(101) surface of α-cristobalite SiO2 with 4.9 Q³ silanols per nm², reaction O-Si(OH)(OEt)2* + H2O → O-Si(OH)2(OEt)* + EtOH (co-reactant's ligand exchange; following O-H* + Si(OEt)4 → O-Si(OEt)3* + EtOH and then O-Si(OEt)3* + H2O → O-Si(OH)(OEt)2* + EtOH; the grafted Si is bonded to one O of the surface), in-plane supercell area of 1.63 nm² by HSE06-D3(BJ)//r2SCAN+rVV10 with a CCSD(T) cluster correction (remark: r2SCAN+rVV10 missed its lab check on barriers; a higher saddle may lie on the way) => activation energy from the adsorbed state 1.45 eV, ΔE‡ relative to separated reactants 0.71 eV, reverse barrier height measured from the adsorbed product state 1.35 eV
aminated monoclinic HfO2(001), with 3.8 bridging NH2 and 3.8 bridging OH per nm², then modified (added HF: 5.7 per nm²), recoil ejection of NH3 from the surface, outward-normal kick to the whole NH3, not covalently bound, N 0.73 Å below the topmost atom, 1.06 nm² surface cell at 0 K by RPBE on r2SCAN geometries (remark: not checked against measurements) => frozen-fragment dissociation energy for loss of neutral NH3 0.42 eV